First-principles data

Within PBE+U, Cs2MnAs2O7 (Cc) is found to have an energy of formation of -2.0 eV per atom.
monoclinic Cd6Se7Sn2Te (Pm, #6) was studied in DFT (PBEsol), where its energy of formation equals -0.4 eV per atom.